KAgC2 in P4/mmm | DFT (r2SCAN) | highest Γ-point phonon frequency of the simulation cell 2014 cm^-1
MgTl2SiSe4 in I-42m, biaxially strained by +1% in the (001) plane | hybrid DFT (HSE06) | cell volume per atom 27.7 Å3/atom
BaNiCu2 in R-3m | SevenNet-0 (machine-learned potential) | ΔHf -0.03 eV/atom
Ag5BrI4 in I4/mmm, biaxially strained by -2% in the (110) plane | DFT (r2SCAN) | computed Eg 1.09 eV
InAl4N5 in I-4 | PET-OMAD-S (machine-learned potential) | elastic constant C44 139.5 GPa | Poisson's ratio (Hill) 0.278 | Vickers hardness (empirical model) 14.33 GPa | vL (polycrystal) 8.483 km s⁻¹ | polycrystalline shear wave velocity 4.704 km s⁻¹ | Debye characteristic temperature from elastic data 694.4 K
Bi2GeO5 in Cmc21, biaxially strained by +1.5% in the (100) plane | DFT (r2SCAN) | strain energy Es 2.076 meV per atom | average in-plane normal stress (+ tensile, − compressive) 1.451 GPa
WInO4 in Cmmm | vdW-DF-cx | mean density of states in a window of roughly ±0.2 eV centred on EF 0.215 states/eV per atom | modulus of rigidity (Hill average) 70.04 GPa | VRH-averaged elastic modulus E 187.0 GPa | Poisson's ratio (Hill) 0.335 | vL (polycrystal) 5.884 km s⁻¹ | polycrystalline shear wave velocity 2.930 km s⁻¹
VPd2Cu in P4/mmm | DFT (r2SCAN) (remark: without LO-TO splitting) | highest optical phonon frequency at Γ 265 cm^-1
NbMo in Cmm2 | hybrid DFT (HSE06) (remark: doubtful: it includes the strain energy of another functional's geometry) | ΔHf -0.07 eV/atom
GeSiC in P3m1, at p = 6 GPa | DFT (r2SCAN) | ρ0 × λ (∥ c) 23.49 10⁻¹⁶ Ω m²
La6As2SbBi3 in C2/m | DFT (r2SCAN) | cell volume per atom 34.2 Å3/atom
TiNiCoAl in F-43m | PET-OMat-S (machine-learned potential) | lowest optical phonon frequency at Γ (imaginary shown as negative) 156.2 cm^-1
SiC in P3m1, (11-20) plane strained biaxially by +3%, remaining dimensions unchanged | GFN1-xTB (tight binding) | strain energy Es 30.43 meV per atom | average in-plane normal stress (+ tensile, − compressive) 13.52 GPa
In2Al2NP3 in Pmm2, +3% uniaxial strain along [010] | DFT (PBEsol) | lowest optical phonon frequency at Γ (imaginary shown as negative) 68.66 cm^-1
BaZn2AgGe in I4mm | DFT (r2SCAN) | cell volume per atom 22.3 Å3/atom
anti-CdI2-type Ti2O in P-3m1, -1% uniaxial strain parallel to [1-100] | HISS | mean density of states in a window of roughly ±0.2 eV centred on EF 0.229 states/eV per atom | ⟨vF⟩ 5.504 10⁵ m/s | strain energy Es 1.176 meV per atom | uniaxial stress σ (positive in tension) -3.310 GPa